First-principles data

formula	space group	system	functional	remark	result
hexagonal VCrN₂	P6₃/mmc, no. 194	-	DFT (r2SCAN)	doubtful	DOS within ~0.2 eV of EF 0.401 states/eV per atom
monoclinic Rh₂NiCu	Cm, no. 8	under uniaxial strain of +0.75% in the [100] direction	DFT (r2SCAN)	-	DOS within ~0.2 eV of EF 1.359 states/eV per atom; average electron speed at the Fermi level 2.183 10⁵ m/s